DFT results

formula, space group, functional, net magnetization [μB/atom]
Sc2NbCrC3, "C2/m, monoclinic", r²SCAN, 0.00